First-principles data

Calculations on Ac2CuAlO6 [P4/mmm] with r2SCAN meta-GGA yield an average Bader volume of Cu of 7.1 Å^3, an average Bader volume of Al of 3.2 Å^3, an average Bader volume of Ac of 19.1 Å^3 and an average Bader volume of O of 11.6 Å^3.
Calculations on Be2PN3 [Cmc21] with r2SCAN meta-GGA yield an average Bader volume of Be of 1.5 Å^3, an average Bader volume of P of 3.3 Å^3 and an average Bader volume of N of 13.5 Å^3.
Calculations on Yb5CuSn3 [P63/mcm] with r2SCAN meta-GGA yield an average Bader volume of Yb of 18.4 Å^3, an average Bader volume of Cu of 24.6 Å^3 and an average Bader volume of Sn of 41.2 Å^3.
With r2SCAN meta-GGA, we obtain for Hf4Fe2Sn5 [P2/m] an average Bader volume of Hf of 15.6 Å^3, an average Bader volume of Fe of 16.4 Å^3 and an average Bader volume of Sn of 25.6 Å^3.
Calculations on Ba2CaSb2 [P21/c] with r²SCAN+rVV10 yield an average Bader volume of Ba of 33.1 Å^3, an average Bader volume of Ca of 16.1 Å^3 and an average Bader volume of Sb of 62.2 Å^3.
With r2SCAN meta-GGA, we obtain for MgAu8In2 [C2/m] an average Bader volume of Mg of 5.6 Å^3, an average Bader volume of Au of 20.4 Å^3 and an average Bader volume of In of 16.1 Å^3.
With r2SCAN meta-GGA, we obtain for Zr2Au3 [I4/mmm] an average Bader volume of Zr of 14.1 Å^3 and an average Bader volume of Au of 22.8 Å^3.
Calculations on Sr4N2IF [R-3m] with r2SCAN meta-GGA yield an average Bader volume of Sr of 19.2 Å^3, an average Bader volume of N of 22.8 Å^3, an average Bader volume of I of 42.4 Å^3 and an average Bader volume of F of 17.4 Å^3.
Calculations on IrPdIn2 [Fm-3m] with r2SCAN meta-GGA yield an average Bader volume of Ir of 21.4 Å^3, an average Bader volume of Pd of 17.3 Å^3 and an average Bader volume of In of 14.9 Å^3.
With r2SCAN meta-GGA, we obtain for ZnCm6Si2S14 [P3] an average Bader volume of Zn of 11.1 Å^3, a mean atomic basin volume of curium from Bader analysis of 19.2 Å^3, an average Bader volume of Si of 5.3 Å^3 and an average Bader volume of S of 25.9 Å^3.
Calculations on Cu4Au3Ge [P4/mmm] with r2SCAN meta-GGA yield an average Bader volume of Cu of 11.2 Å^3, an average Bader volume of Au of 18.5 Å^3 and an average Bader volume of Ge of 15.0 Å^3.
With r²SCAN+U, we obtain for BaCe2O4 [Pnma] an average Bader volume of Ba of 23.6 Å^3, an average Bader volume of Ce of 18.2 Å^3 and an average Bader volume of O of 15.6 Å^3.
Calculations on Li4UPu3Se8 [R-3m] with r2SCAN meta-GGA yield an average Bader volume of Li of 4.2 Å^3, an average Bader volume of U of 21.9 Å^3, an average Bader volume of Pu of 21.4 Å^3 and an average Bader volume of Se of 36.0 Å^3.
Calculations on In2NbCl6 [P21/c] with r²SCAN+rVV10 yield an average Bader volume of In of 28.6 Å^3, an average Bader volume of Nb of 11.9 Å^3 and an average Bader volume of Cl of 28.3 Å^3.
With r2SCAN meta-GGA, we obtain for Sr6AgAl [I4/mmm] an average Bader volume of Sr of 39.8 Å^3, an average Bader volume of Ag of 47.8 Å^3 and an average Bader volume of Al of 56.1 Å^3.
Calculations on C16H16O14U [P-1] with r²SCAN+rVV10 yield an average Bader volume of U of 14.4 Å^3, an average Bader volume of H of 3.1 Å^3, an average Bader volume of C of 8.7 Å^3 and an average Bader volume of O of 16.4 Å^3.
Calculations on NaCaFeF6 [P321] with r²SCAN+U yield an average Bader volume of Na of 8.0 Å^3, an average Bader volume of Ca of 12.2 Å^3, an average Bader volume of Fe of 7.2 Å^3 and an average Bader volume of F of 16.0 Å^3.
Calculations on IrTe2 [C2/m] with r2SCAN meta-GGA yield an average Bader volume of Ir of 20.7 Å^3 and an average Bader volume of Te of 26.1 Å^3.
With r²SCAN+rVV10, we obtain for Tl2SrHgBr6 [R3] an average Bader volume of Tl of 35.2 Å^3, an average Bader volume of Sr of 19.3 Å^3, an average Bader volume of Hg of 21.1 Å^3 and an average Bader volume of Br of 39.6 Å^3.
With r2SCAN meta-GGA, we obtain for Ni7Pd3 [C2/m] an average Bader volume of Ni of 10.8 Å^3 and an average Bader volume of Pd of 14.7 Å^3.
Calculations on NbMnAu2 [P4/mmm] with r2SCAN meta-GGA yield an average Bader volume of Nb of 14.7 Å^3, an average Bader volume of Mn of 11.7 Å^3 and an average Bader volume of Au of 20.4 Å^3.
Calculations on BaLa3Al2 [Pmc21] with r2SCAN meta-GGA yield an average Bader volume of Ba of 29.8 Å^3, an average Bader volume of La of 29.3 Å^3 and an average Bader volume of Al of 38.7 Å^3.
Calculations on BaIn2Sn4 [Cmmm] with r2SCAN meta-GGA yield an average Bader volume of Ba of 31.5 Å^3, an average Bader volume of In of 29.6 Å^3 and an average Bader volume of Sn of 31.3 Å^3.
With r2SCAN meta-GGA, we obtain for Ag2MgGeS4 [I-4] an average Bader volume of Ag of 22.3 Å^3, an average Bader volume of Mg of 6.4 Å^3, an average Bader volume of Ge of 13.0 Å^3 and an average Bader volume of S of 28.7 Å^3.